DFT results

Crystal & Symmetry & Case & Theory & Remark & Result & experiment \\
\hline
tetragonal Zn$_{3}$P$_{2}$ & - & under uniaxial strain of +1.2% in the [001] direction & r2SCAN meta-GGA & - & calculated smallest direct gap 0.702 eV & unstrained Zn3P2 (P42/nmc): band gap 1.5 eV \\
BaSnHf$_{2}$O$_{6}$ & Fm-3m, No. 225 & - & HSE06 hybrid DFT & - & mass per unit volume 8.253 g/cc; mean nearest-neighbour distance 2.245 Å; cell parameter a 8.294 Å; mean Sn-site bond distance (CN = 12) 2.933 Å & - \\
NbAuMg & P6$_{3}$/mmc, No. 194 & - & r2SCAN meta-GGA & - & enthalpy of formation -0.11 eV atom⁻¹ & - \\
Sc4SiGe3 & P-1 & P-1 order with 25% unlike pairs & PET-OMAD-S (machine-learned potential) & - & enthalpy of formation -0.91 eV atom⁻¹ & - \\
CH$_{3}$N$_{3}$O$_{2}$S & P-1, No. 2 & - & HSE06+D3 & doubtful & hole eff. mass (directional harmonic avg.) 4.128 m_e & - \\
Bi3Se4 & R-3m & -3% biaxial strain in the (0001) plane & mBEEF & - & near-Fermi-level density of states (DOS, window half-width ≈ 0.2 eV) 0.462 states/eV per atom & - \\
Ga6AlAs6Sb & R3m & -1.5% biaxial strain in the (11-20) plane & r2SCAN meta-GGA & - & V/N 23.1 A^3/atom & - \\
Sr$_{2}$Au$_{3}$Ag$_{4}$ & Fmmm, No. 69 & under uniaxial strain of -1.5% in the [001] direction & MACE-MPA-0 (machine-learned potential) & - & strain energy 1.190 meV/atom; uniaxial tensile stress (negative in compression) -1.143 GPa & - \\
thiourea phase V (CH$_{4}$N$_{2}$S) & - & - & HSE06+D3 & - & calculated band gap E$_{g}$ 4.58 eV & - \\
BaSrSbBr & R3m, No. 160 & - & rev-vdW-DF2 & - & G$_{H}$ 13.62 GPa; Hill-averaged Young's modulus 34.26 GPa; elastic stiffness coefficient c$_{11}$ 45.66 GPa; elastic stiffness coefficient c$_{12}$ 15.80 GPa; elastic stiffness coefficient c$_{13}$ 16.13 GPa & - \\
Ba2MgS2Br2 & I4/mmm & +1.2% biaxial strain in the (001) plane & HSE06 hybrid DFT & - & V/N 29.8 A^3/atom & - \\
SnCo$_{2}$SeS$_{2}$ & C2/m, No. 12 & - & vdW-DF2 & - & calculated band gap E$_{g}$ 0.00 eV & - \\